First-principles data

Mg occupying Ru sites at the coincidence-lattice interface of RuAl(110) against Ti-terminated TiN(111), 1 solute per 1.64 nm², 13:21 surface unit cell match, twist angle 11.3°, TiN strain 1.7% and -1.2%
functional: r2SCAN
remark: not checked against measurements; an idealized interface, with no sites tried inside the TiN
E_seg,min (from a substitutional site in bulk RuAl, negative if bound): -0.01 eV